DFT results

GaZnAsS (R3m), holes / HSE06 with spin–orbit coupling / Seebeck coefficient at 600 K (doping 1e+18 per cm³): 504 μV/K / Seebeck coefficient at 600 K (doping 1e+19 per cm³): 313 μV/K / Seebeck coefficient at 600 K (doping 1e+20 per cm³): 161 μV/K / Seebeck coefficient at 600 K (doping 1e+21 per cm³): 64 μV/K
Sr2ZnSbN (P21/m), electrons / r2SCAN with spin–orbit coupling (remark: The undoped crystal's own electrons and holes change the coefficient by 10 μV/K or more up to 10¹⁸ per cm³ at 600 K and up to 10¹⁹ at 900 K, and the second set's often at heavier doping and lower temperature too. Those values, of which some even have their sign reversed, hang on the gap, and on giving electrons and holes the same relaxation time. r2SCAN usually makes a gap too narrow. HSE06 gives these bands a gap of 1.00 eV) / Seebeck coefficient at 600 K (doping 1e+18 per cm³): -605 μV/K / Seebeck coefficient at 600 K (doping 1e+19 per cm³): -471 μV/K / Seebeck coefficient at 600 K (doping 1e+20 per cm³): -276 μV/K / Seebeck coefficient at 600 K (doping 1e+21 per cm³): -101 μV/K